Compound & Space group & Functional & Result \\
\hline
FePd2Ag & R-3m, no. 166 & r²SCAN & elastic constant C11 228 GPa; elastic constant C12 112 GPa; elastic constant C13 106 GPa; elastic constant C33 260 GPa; elastic constant C44 43.0 GPa; elastic constant C14 23.3 GPa \\
BaLaCdTaO6 & Cm, no. 8 & r²SCAN shifted to the HSE06 gap & index of refraction along b at a wavelength of 589 nm 2.08; refractive index (589 nm, nearly ⊥ bc plane) 2.10; RI at 589 nm (7° from the c axis) 2.11 \\
Na2ZrMo3O12 & C2/c & r²SCAN & Zr NQCC (absolute value) 15.0 MHz; highest nuclear quadrupole resonance frequency of zirconium 4.47 MHz \\
SrBiOsO6 & P-31c & r²SCAN & Bi NQCC (absolute value) 179 MHz; highest nuclear quadrupole resonance frequency of bismuth 29.9 MHz; electric field gradient (EFG) Vzz at oxygen nuclei -5.16 ×10²¹ V/m²; electric field gradient asymmetry η at the oxygen nucleus 0.90; O NQCC (absolute value) 3.19 MHz; highest nuclear quadrupole resonance frequency of oxygen 0.859 MHz \\
MgCu2-type NpNi2 & - & r²SCAN & ε2^inter(3 eV) 23; ε2^inter(5 eV) 8.8 \\
Ba2HgAsP & Cmc2_1, no. 36 & r²SCAN+rVV10 shifted to the HSE06 gap & long-wavelength refractive index 3.29; high-frequency dielectric constant ε∞ 10.8; refractive index at a wavelength of 589 nm 3.95; Δn (long-wavelength limit) 0.101; Δn at 589 nm 0.524; direct absorption onset at α = 1 μm⁻¹ 0.96 eV \\
ZrRuRhPt & Pmmm, no. 47 & r²SCAN & wavelength of the reflectance dip 560 nm; R at the reflectance dip 49 % \\
Ba2MnNpS5 & Cmc2_1, no. 36 & r²SCAN+rVV10 & me* 11.00 m0 \\